DFT results

- sapphire (aluminium oxide), complex of a substitutional Cl impurity at the O site and a substitutional Cl impurity at the O site, +1 charge state, S = 1/2, symmetry close to C1: PBEsol on HSE06 geometries (remark: this charge is never the stable one) summed spin population Σρ(Al) 0.53 electrons, summed spin population Σρ(Cl) 0.00 electrons, summed spin population Σρ(O) 0.46 electrons